When B at the Zr position (BZr) in ordered Hf0.5Zr0.5O2 in P-1, triclinic (atomically ordered alloy) is calculated with DD-RSH-CAM (remark: this method missed its lab check on levels), the emission width at 300 K (electron capture at charge 0) is 0.79 eV. When an interstitial P atom (P_i) in wurtzite beryllium monoxide is calculated with HSE (remark: a lower state may be missing; this method missed its lab check on levels), the emission width at 300 K (electron capture at charge +1) is 1.26 eV. When Ge at the Se position (GeSe) in monoclinic diarsenic triselenide in P2_1/c, monoclinic (4e site, 2-fold As coordination, ⟨d⟩ = 2.43 Å) is calculated with DD-RSH-CAM (remark: a charge may not be stable), the emission width at 300 K (hole capture at charge -1) is 0.48 eV. When Sn at the P position (SnP) in indium monophosphide (InP) is calculated with DD-RSH-CAM (remark: a charge may not be stable; this method missed its lab check on levels), the emission width at 300 K (electron capture at charge 0) is 0.27 eV.